Relaxed structures from a DFT study of Zn on Al's site near the interface of amorphous Al2O3 on amorphous InGaZnO4

They can include metastable forms and reference structures, such as a clean host or a free molecule. Learned potentials proposed many of the starting structures, and made any amorphous part.

A periodic cell (Al103Ga40In40O316Zn41, net moment 1 μB), relaxed in HSE06:
540
Lattice="11 11 0 -11 11 0 0 0 25.6374" pbc="T T T"
O -3.42 9.473 0.209
O 7.572 9.454 0.237
O 0.256 9.893 0.193
O 0.256 20.907 0.243
Ga -2.707 3.747 0.318
Ga -2.698 14.735 0.281
In 2.582 3.964 0.492
In 2.581 14.951 0.486
O -5.294 7.196 0.646
O 5.695 7.187 0.63
Zn -4.084 11.24 0.644
Zn 6.87 11.206 0.645
Zn 3.531 11.543 0.663
Zn -7.447 11.555 0.679
In -1.59 9.07 1.035
O -2.012 16.31 1.041
O -2.018 5.322 1.082
In -0.048 6.133 1.126
In -7.419 7.519 1.062
In 3.579 7.53 1.057
O 1.389 7.706 1.089
Ga -5.314 16.312 1.065
Ga 5.686 16.306 1.072
In -0.042 17.119 1.141
O 1.39 18.703 1.115
In -1.6 20.075 1.079
O -5.166 14.235 1.16
O 5.839 14.208 1.177
O 3.834 5.407 1.294
O 3.834 16.399 1.271
O -1.933 2.68 1.631
Zn -0.022 2.895 1.63
O -7.659 9.817 1.588
O 3.335 9.791 1.562
O -7.937 13.221 1.636
O 3.05 13.208 1.628
O -1.927 13.675 1.604
Zn -0.014 13.864 1.594
O 0.373 0.962 1.745
O 0.376 11.934 1.697
Zn -9.534 9.639 1.823
Zn 1.456 9.644 1.79
O 0.916 4.489 2.176
O 0.92 15.448 2.167
O -5.185 11.3 2.312
O 5.753 11.283 2.279
O -1.315 7.531 2.504
O -2.191 10.556 2.473
O -1.347 18.506 2.517
O 8.819 10.525 2.569
Ga -5.187 13.121 2.557
Ga 5.817 13.083 2.569
O -4.6 16.583 2.849
O -4.614 5.556 2.853
Zn -2.541 5.789 2.938
Zn -2.558 16.773 2.889
O -6.698 7.702 3.057
O 4.344 7.72 3.072
Ga -0.627 11.285 3.077
Ga 10.387 11.287 3.129
In 4.312 9.897 3.43
Ga -8.141 13.029 3.435
Ga 2.873 13.021 3.43
Zn -2.149 2.82 3.545
O 0.429 9.729 3.473
In -6.734 9.88 3.471
Zn -2.137 13.864 3.514
O 0.42 20.704 3.486
O 1.114 6.733 3.712
O 1.084 17.692 3.666
O 7.158 12.999 3.835
O -3.833 13.066 3.807
Ga -0.218 7.979 3.928
O -6.388 13.683 3.873
O 4.627 13.659 3.89
Ga 1.369 15.855 3.946
Ga -0.241 18.941 3.937
Ga 1.368 4.887 3.961
Zn -5.979 15.7 3.974
Zn 5.025 15.662 3.994
In -3.619 10.918 4.111
O 2.93 11.346 4.11
O -8.091 11.359 4.143
O -1.707 15.568 4.242
Zn 2.893 18.103 4.243
O 1.642 3.019 4.338
O -1.685 4.521 4.263
Zn 2.938 7.129 4.279
In -4.972 7.33 4.253
In 6.061 7.368 4.312
In 7.466 10.906 4.264
O -4.965 9.388 4.39
O 6.058 9.432 4.422
O 1.662 13.996 4.358
O -0.895 1.433 4.539
O -0.876 12.462 4.468
O 3.231 16.171 4.546
O 3.232 5.185 4.561
O -3.083 6.899 4.952
Zn -9.397 10.166 5.03
Zn 1.635 10.18 5.016
O -8.024 8.823 5.094
O 3.012 8.852 5.122
O -3.091 17.955 5.089
O -2.243 10.09 5.477
Ga -5.273 13.427 5.49
Ga 5.744 13.395 5.526
O -4.814 15.23 5.524
O 6.205 15.203 5.538
Zn 0.131 2.921 5.634
O -0.358 8.136 5.719
O 8.782 10.105 5.687
Zn 0.15 13.954 5.669
O -0.335 19.093 5.718
O 0.87 4.918 5.888
In -2.732 5.023 5.946
O -4.419 11.888 5.923
O 0.873 15.904 5.86
In -2.734 16.038 5.954
O -5.918 6.832 6.089
O 5.055 6.857 6.12
O 6.689 11.935 6.053
In 2.81 4.059 6.364
In 2.803 15.04 6.354
In -2.343 8.24 6.513
In -1.222 11.548 6.479
O 4.16 13.333 6.573
O -6.835 13.355 6.575
Zn 0.316 6.577 6.699
O -10.13 10.738 6.742
O 0.836 10.757 6.706
In 9.816 11.522 6.715
Zn 0.319 17.538 6.712
In -2.258 19.236 6.688
In -7.11 8.296 6.892
In 3.928 8.362 6.926
O -1.247 13.606 7.032
O 1.526 2.537 7.141
O -1.231 2.607 7.091
Zn -8.22 11.942 7.063
Zn 2.768 11.951 7.092
O 1.513 13.544 7.184
O -1.59 6.344 7.328
O -6.855 10.406 7.251
O 4.216 10.444 7.299
Zn -5.355 5.399 7.374
Zn -5.35 16.413 7.373
O -1.552 17.265 7.373
O 1.763 7.746 7.593
In -4.61 10.835 7.648
O 1.789 18.675 7.588
O -3.932 8.817 7.749
O -3.515 4.464 7.79
In 6.479 10.868 7.787
O -3.553 15.453 7.784
O 7.081 8.846 7.869
Ga 0.838 9.342 7.915
Ga 0.868 20.283 7.903
O 3.996 4.513 8.022
O 3.989 15.51 7.989
O -2.545 11.433 8.144
O 8.503 11.475 8.422
In -2.894 13.571 8.506
Ga -6.567 13.73 8.545
Ga 4.407 13.744 8.548
O -0.835 19.918 8.478
In 8.102 13.62 8.562
In 0.28 3.034 8.739
O -0.831 9.12 8.69
O -4.896 12.936 8.655
O 6.09 12.952 8.676
In 0.258 14.035 8.802
Zn -2.429 5.603 8.988
O -6.796 8.332 8.967
O 4.243 8.388 9.033
Zn -2.409 16.519 9.014
Ga -7.1 10.224 9.146
O -7.654 12.195 9.09
O 3.334 12.211 9.104
Ga 3.932 10.294 9.178
O -5.065 6.09 9.256
O 5.938 6.143 9.264
O 2.02 9.822 9.328
O -9.006 9.772 9.354
O 0.015 1.112 9.496
O -1.456 3.904 9.634
Zn 2.337 7.721 9.563
In -4.703 8.142 9.575
O -0.033 12.132 9.588
O -1.546 14.797 9.636
Zn 2.278 18.585 9.561
In 6.325 8.167 9.684
O -5.297 10.437 9.689
O 5.697 10.475 9.868
In -1.614 10.918 9.993
O 1.662 14.926 10.017
O 1.625 3.88 10.053
Zn -9.285 11.539 10.109
Zn 1.677 11.545 10.134
Ga -1.007 18.977 10.073
O -2.614 7.089 10.228
Ga -0.98 7.96 10.189
O -2.643 18.076 10.226
Ga 4.74 5.308 10.341
O 0.571 7.034 10.348
O 4.503 14.441 10.382
O -6.481 14.452 10.389
Ga 4.71 16.303 10.364
O 0.485 17.986 10.421
In 9.411 11.306 10.455
Zn -4.854 12.221 10.542
Zn 6.084 12.41 10.599
O -2.895 12.492 10.586
O 3.248 6.452 10.739
O 8.027 12.848 10.703
O 3.229 17.438 10.759
Ga 2.88 3.047 11.187
Ga 2.844 14.046 11.2
O -1.226 20.441 11.277
O -1.202 9.4 11.376
In 1.352 5.468 11.458
In 1.185 16.36 11.607
In -1.731 3.267 11.683
O -5.044 8.406 11.652
O 2.19 12.42 11.727
O -8.813 12.451 11.718
In -1.774 13.823 11.717
O 5.907 8.491 11.946
O 3.379 9.307 11.894
O -7.529 9.381 11.905
O -5.587 5.902 12.042
O 5.457 5.934 12.015
Zn -3.584 6.497 12.012
Ga -6.711 7.534 11.959
Ga 4.246 7.517 12.021
Zn -3.403 17.241 11.956
O -5.657 12.083 12.263
O 5.244 12.257 12.297
O -0.036 14.684 12.254
O -0.149 4.42 12.447
O -2.973 4.692 12.45
Zn -5.744 10.149 12.422
Zn 4.971 10.356 12.394
O -2.882 15.476 12.388
O -0.833 1.314 12.501
O 2.804 4.31 12.507
O 2.811 15.272 12.534
O -0.879 12.074 12.824
Ga -1.163 19.87 13.044
Ga 0.97 1.251 13.055
Ga 0.948 12.236 13.062
Ga -1.125 8.913 13.186
O -2.678 18.744 13.173
O -2.668 7.798 13.28
Ga 2.234 8.996 13.343
Ga -8.666 9.1 13.332
Zn 4.376 4.889 13.4
O 0.538 8.085 13.397
Zn 4.325 15.935 13.438
O 0.572 19.256 13.427
O 3.319 18.346 13.508
O 3.265 7.285 13.552
Ga 6.723 8.453 13.736
Ga -5.056 12.989 13.701
Ga 5.945 13.099 13.729
O 0.581 16.604 13.661
O -3.215 13.147 13.83
O 7.797 13.263 13.829
O -9.535 10.727 13.911
O 1.477 10.668 13.881
O 6.285 10.201 14.035
O -5.129 14.802 13.994
Al 0.076 14.97 14.039
Al 0.044 4.061 14.139
Al -3.254 4.153 14.098
O 5.865 14.897 14.11
Al -3.227 15.012 14.054
O -4.698 10.089 14.195
O 0.891 2.538 14.326
O 1.027 13.505 14.342
Ga -3.884 8.473 14.434
O 9.494 9.983 14.461
O 1.202 5.226 14.738
O -1.511 9.871 14.722
In 9.26 12.084 14.738
Al 0.636 17.968 14.674
In -1.698 12.025 14.816
O -1.536 14.78 14.835
O -1.562 3.906 14.887
O -3.51 16.547 15.014
O -3.545 5.633 15.113
Zn 0.674 7.107 15.108
O -7.959 9.203 15.138
O 3.18 9.257 15.06
O 5.759 7.604 15.169
O 4.182 5.681 15.304
Al -7.352 7.487 15.314
O -5.351 7.561 15.336
Al 3.775 7.558 15.343
O -5.712 12.436 15.386
O 5.352 12.458 15.394
O 4.093 16.668 15.38
Al 1.976 10.424 15.602
Al 6.214 10.927 15.639
O -0.846 18.261 15.57
Al -9.134 10.402 15.669
O 3.019 3.378 15.844
Al -5.201 5.634 15.838
Al -4.852 10.934 15.753
Al -5.134 16.633 15.791
O 1.971 17.767 15.764
O 3.077 14.38 15.867
Al -1.249 20.005 15.946
Al 2.564 5.103 16.018
Al 1.359 2.478 16.101
O -0.948 7.262 16.087
Al 1.42 13.501 16.091
O 0.681 15.246 16.115
Al 2.448 16.031 16.106
Al -2.4 17.498 16.083
O 2.256 6.96 16.194
O -3.087 8.348 16.231
O 7.858 11.256 16.208
Al -2.516 6.486 16.328
O 8.136 8.275 16.315
Al -1.2 9.017 16.321
O 0.536 9.638 16.348
O -3.196 11.306 16.265
O -8.803 11.968 16.297
O 2.261 11.968 16.306
O -0.564 1.821 16.36
Al -6.443 13.748 16.422
Al 4.594 13.737 16.44
O 0.36 20.676 16.395
O 0.533 4.135 16.466
O -0.456 12.853 16.476
Al -1.297 3.47 16.722
Al -1.152 14.57 16.654
O 5.565 9.787 16.773
O -5.253 15.073 16.771
Al 6.438 8.191 16.929
O -5.564 9.781 16.871
O 5.707 15.099 16.851
Al -4.723 8.166 17.038
O -2.91 13.806 17.238
O -2.042 16.131 17.186
O -2.162 5.018 17.288
O 4.256 7.693 17.339
O 7.992 13.716 17.27
O -4.264 17.357 17.31
O -4.285 6.381 17.402
O -6.998 7.664 17.364
Al -3.704 15.316 17.61
Al -3.777 4.217 17.723
O -8.37 10.149 17.697
O 2.78 10.141 17.713
O 2.59 5.144 17.833
Al 7.897 12.054 17.788
Al -3.114 12.169 17.798
Al -6.907 9.334 17.902
Al 4.272 9.352 17.872
O -6.752 12.905 17.927
O 4.311 12.894 17.945
O 2.525 16.201 17.875
Al 1.054 9.579 18.042
O 1.471 2.502 18.088
Al 2.739 6.898 18.093
Al 2.651 12.033 18.145
O 1.552 13.551 18.064
Al 0.897 20.563 18.112
Al -8.414 12.023 18.16
O -0.922 9.109 18.362
Al 2.727 17.861 18.358
O -0.771 3.415 18.55
Al 1.159 4.295 18.52
O -0.665 14.499 18.497
O 1.347 7.949 18.555
Al -0.109 12.773 18.619
Al 1.155 15.284 18.64
O 1.367 18.933 18.561
O 6.743 8.475 18.707
O -4.531 11.548 18.659
O 6.484 11.48 18.677
O -0.814 20.065 18.667
Al -0.135 1.764 18.797
O 0.092 5.697 18.831
O -4.314 8.465 18.763
O 0.86 11.171 18.807
O -1.681 11.816 18.754
O 9.315 11.769 18.789
O -10.171 11.175 18.903
O 0.127 16.727 18.92
Al -3.788 17.769 19.136
Al -1.555 5.002 19.191
Al -3.814 6.756 19.202
O -2.07 6.816 19.238
Al -0.306 7.394 19.179
Al -1.537 16.026 19.212
O -3.537 15.729 19.319
O -2.055 17.804 19.328
Al -0.306 18.412 19.305
O -3.59 4.726 19.398
Al -5.916 12.507 19.471
Al 5.12 12.477 19.496
O 4.569 9.362 19.648
Al -1.536 10.282 19.602
O -6.489 9.356 19.659
Al 9.477 10.276 19.72
O 3.432 6.768 19.819
Al 6.387 9.929 19.827
Al -4.65 9.972 19.804
O -7.683 11.865 19.89
O 3.332 11.869 19.895
O 3.456 17.727 19.967
O 1.849 4.22 20.275
O 5.931 6.372 20.307
O 1.887 15.22 20.343
O -5.062 6.386 20.41
O 0.455 12.888 20.43
O -5.046 13.806 20.437
O 0.435 1.887 20.534
O -3.014 10.152 20.479
O 7.985 10.15 20.549
O 5.973 13.781 20.47
Al 4.811 7.74 20.676
Al 0.971 11.171 20.69
Al -6.17 7.766 20.761
O 2.066 9.739 20.825
Al -10.043 11.169 20.788
Al -4.876 15.624 20.767
Al 6.128 15.605 20.834
O -1.264 4.717 20.927
Al 2.922 5.489 20.913
O 0.058 7.476 20.923
O -8.951 9.738 20.887
Al 3.75 10.451 20.949
O 5.564 11.339 20.907
O -5.449 11.361 20.885
O -1.241 15.69 20.947
O -0.553 10.314 21.021
Al -7.27 10.467 20.973
O 0.101 18.452 21.028
Al 2.942 16.457 21.071
O -0.582 21.373 21.155
O 6.192 8.745 21.447
Al 1.304 3.035 21.466
O -4.823 8.807 21.462
Al 1.298 13.976 21.463
O 4.334 4.589 21.582
Al 1.642 8.145 21.701
O 4.364 15.552 21.658
Al 0.025 5.793 21.758
Al 6.596 12.642 21.831
Al -4.434 12.681 21.805
Al 0.053 16.755 21.82
Al 1.648 19.151 21.801
O 1.798 6.272 22.044
O -7.396 8.239 22.024
O 3.603 8.203 21.967
Al -3.42 9.631 22.12
Al 7.569 9.584 22.164
O -2.765 13.341 22.224
O 1.823 17.262 22.165
O -3.823 4.84 22.331
O 8.257 13.335 22.258
O -3.835 15.855 22.282
Al -2.131 4.199 22.394
Al -2.158 15.185 22.378
O 0.979 11.43 22.505
O 2.68 13.422 22.498
O -8.327 13.47 22.506
O 0.413 3.99 22.618
O -9.999 11.429 22.593
O 0.45 14.964 22.621
Al -0.406 10.207 22.827
O -7.146 10.947 22.768
O 3.841 10.899 22.753
Al 4.129 14.333 22.921
Al -6.88 14.41 22.896
Al -0.411 21.225 22.927
O -1.957 9.072 22.96
O 9.04 9.059 23.023
O -4.016 11.118 22.997
O 6.977 11.084 23.016
O -1.226 5.949 23.055
O -5.413 13.428 23.108
O 5.6 13.377 23.132
O -1.215 16.919 23.098
O 0.743 8.813 23.227
Al 2.442 11.82 23.29
Al -8.537 11.873 23.333
O 0.741 19.825 23.296
O 5.019 6.422 23.601
O -5.967 6.455 23.615
Al -6.853 7.918 23.645
Al 4.143 7.893 23.597
Al -4.424 5.757 23.728
Al -1.725 7.463 23.741
Al -5.655 10.841 23.728
Al 5.332 10.82 23.716
Al -4.429 16.75 23.7
Al -2.323 12.703 23.836
Al -1.718 18.442 23.776
Al 8.697 12.729 23.879
O -1.028 11.51 24.136
O -1.694 3.548 24.203
O -3.418 7.166 24.185
O -5.636 9.138 24.245
O 5.367 9.11 24.22
O 9.975 11.527 24.208
O -1.7 14.524 24.168
O -3.423 18.148 24.185
Al 0.097 3.922 24.316
Al 0.086 14.914 24.307
O 2.83 8.044 24.734
O -6.954 14.496 24.668
O 4.055 14.461 24.682
O 2.83 19.06 24.77
O 2.123 11.518 24.949
Al 1.042 8.379 24.973
O -8.862 11.547 24.991
Al 5.706 13.63 25.026
Al -5.296 13.669 25.002
Al 1.035 19.386 25.025
O -4.31 4.616 25.12
O -4.312 15.599 25.084
O 1.002 5.124 25.201
O -0.739 7.653 25.204
Al -4.441 8.222 25.187
Al 6.557 8.21 25.181
O -5.812 11.828 25.205
O 5.175 11.797 25.2
O -3.505 12.956 25.159
O 7.492 12.955 25.18
O 0.994 16.106 25.208
O -0.742 18.654 25.245
O 0.552 2.567 25.339
O 0.541 13.545 25.306
Al 0.426 0.743 25.513
Al 0.411 11.723 25.464
